Computed values

r2SCAN predicts that I at a vacancy trap on the Hf sublattice of cubic hafnium mononitride (No. 225) (I coordinated by 6 N and 12 Hf) has a smallest ħω of the three localized I modes in a rigid host lattice of 18 meV, an I LVM energy (middle of 3 modes, fixed host) of 18 meV and a highest vibrational mode energy ħω of I (host atoms fixed) of 18 meV. r2SCAN gives I interstitial migration in cubic palladium (No. 225) (highest saddle point for 3D diffusion, I coordinated by 8 Pd, host Pd displaced from lattice sites) (remark: run without spin, though r2SCAN would give the crystal moments) a smallest ħω of the three localized I modes in a rigid host lattice of 13 meV, an I LVM energy (middle of 3 modes, fixed host) of 19 meV and a highest vibrational mode energy ħω of I (host atoms fixed) of 33 meV. r2SCAN predicts that I at a vacancy trap on the Al sublattice of tetragonal titanium aluminum nitride (TiAlN<sub>2</sub>) (No. 141) (I next to 6 N and 1 Ti, one Ti atom moved from its own site to a site of Al) has a smallest ħω of the three localized I modes in a rigid host lattice of 20 meV, an I LVM energy (middle of 3 modes, fixed host) of 27 meV and a highest vibrational mode energy ħω of I (host atoms fixed) of 29 meV. r2SCAN gives I at a vacancy trap on the Al sublattice of cubic Ir-Al compound IrAl (No. 221) (I coordinated by 8 Ir and 6 Al) (remark: the real crystal is probably full of vacancies, unlike this ideal one) a smallest ħω of the three localized I modes in a rigid host lattice of 16 meV, an I LVM energy (middle of 3 modes, fixed host) of 16 meV and a highest vibrational mode energy ħω of I (host atoms fixed) of 21 meV.